Simulation summary

## RuSi (Pm-3m), dissolved Sn, rich limits set by the pure elements or spontaneous vacancies, ignoring other compounds
DFT-r2SCAN results
remark: this method missed its lab check
equilibrium activation energy of diffusion by Si vacancies, from its most stable site (Ru-rich): 2.38 eV
equilibrium activation energy of diffusion by Si vacancies, from its most stable site (Si-rich): 2.65 eV

## TiSi2 (titanium disilicide) (Fddd), K impurity, element-rich limits at μi = μi(pure element) or where a vacancy formation energy reaches zero, other compounds neglected
DFT-r2SCAN results
remark: this method missed its lab check
equilibrium activation energy of diffusion by Si vacancies, from its most stable site (Ti-rich): 1.89 eV
equilibrium activation energy of diffusion by Si vacancies, from its most stable site (Si-rich): 2.68 eV